Ba2SeI2 [R-3m]
functional: HSE06 hybrid DFT
theoretical band gap: 3.6 eV

gamma-VH2 [Fm-3m]
functional: r2SCAN meta-GGA
formation energy: -0.2 eV per atom